First-principles data

When the gas-phase dissociative electron attachment e⁻ + aniline → Ph + NH2⁻ is calculated with CCSD(T)//ωB97X-D3(BJ) (remark: not checked against measurements), the thermochemical reaction threshold ΔE(0 K) is 3.68 eV.
We ran PBEsol ΔSCF on r²SCAN+rVV10 geometries on a C atom (bonded to H and 2 C, and to Mo of the surface; C-C 1.43 to 1.45 Å, C-surface Mo 2.20 Å; one of 2 alike) of intact adsorbed pyridine on uncovered (110) face of molybdenum (0.89 nm⁻² coverage) (remark: its lab check passed, but had no case like this) and found that its C 1s core-level binding energy relative to E_F (calibrated against one experimental peak) is 284.09 eV.
When a surface Al atom (bonded to 3 O, and to O of the adsorbate; 0.4 Å above the adsorbate-free surface's top heavy atom) beside adsorbed atomic O on clean (0001) face of Al2O3 in the alpha phase (0.73 nm⁻² coverage) is calculated with r²SCAN on r²SCAN+rVV10 geometries, the ground-state partial charge on Al from Bader analysis is 2.46 e and the q_Bader(Al) with the core hole (hole charge included) is 2.92 e.
When initially bare InP(110), after adsorbing 12.2 Cl per nm² (1.47 nm² cell) is calculated with RPBE//r²SCAN+rVV10 (remark: a rebuilt layer, which a real surface needn't reach; r2SCAN+rVV10 missed its lab check on level shifts), the surface-modification-induced change in vacuum level relative to the electrostatic potential at the slab center is 1.53 eV.
We ran scalar-relativistic LDA on a neutral Si atom interacting with a neutral Kr atom in vacuum (lowest-lying state found, classical elastic scattering, repulsive part of the interaction, vs. relative kinetic energy) (remark: not checked against measurements) and found that its σ_MT(E = 100 eV) is 3.85 Å², its σ_MT(E = 300 eV) is 2.14 Å², its σ_MT(E = 1000 eV) is 1.03 Å² and its σ_MT(E = 3000 eV) is 0.478 Å².
We ran PBE0-D3(BJ)//ωB97X-D3(BJ) on the gas-phase dissociation SnF4(C2H4) → SnF4 + C2H4 (remark: not checked against measurements) and found that its ΔE_diss(0 K) is 0.37 eV.
When Cr on the Sc site in ScAl7N8 in Cm (ordered compound, μ_i set to the pure elements) is calculated with DFT-HSE06 (remark: a hybrid suits this metal reservoir poorly; not checked against measurements), the defect formation energy ΔH_D,q (q = -2, E_F = E_V) is 11.96 eV.
When Ag on Ge's site in zinc-blende GeSi in F-43m is calculated with DFT-HSE06, the upper limit of the stable charge-state range is 1 e.